Task: estimate the GGA-PBE result for germanium-IV.
Answer: electronic density of states near the Fermi level (within about 0.4 eV) 0.219 states/eV per atom

Task: estimate the PBE+D3(BJ) result for As at the Te position (As_Te) (site 4 of 6) in BiSb3Te6 (Cm) (1 out of 18).
Answer: length of lattice vector a 7.394 angstrom, b-axis lattice constant 4.271 angstrom, doped-site bond distance d_avg, averaged over the 3 nearest neighbours 2.775 angstrom and relative change in mean atomic volume -1.966 %

Task: estimate the PBE+D3(BJ) result for ordered GaSe0.25S0.75 (P3m1).
Answer: length of lattice vector a 3.634 angstrom and lattice constant c 15.54 angstrom

Q: What does DFT-LDA give for t-hafnium oxide (100) (thickness t = 9.0 Å) (remark: doubtful: it includes the strain energy of another functional's geometry)?
A: The surface formation energy is 1.8 J/m2.

Task: estimate the GGA-PBEsol result for CoNiB (010) (Ima2) (thickness t = 4.9 Å).
Answer: net spin moment 0.2 μB per atom

Q: What does HSE give for In3AsSb2 (100) (I-4m2) (thickness t = 4.5 Å)?
A: The EA is 3.6 eV.

Experimentally, undoped Si3N4 (amorphous) has a band gap of 5.0 eV (stoichiometric).
Q: What does r2SCANh give for C substituting for N in willemite-II Si3N4 (I-43d) (1 in 16) (remark: doubtful)?
A: The computed widest DOS gap near the Fermi level E_F is 2.483 eV.

Task: estimate the GGA-PBEsol result for MgCd7S4Te2Se2 (Pm).
Answer: computed energy gap 0.3 eV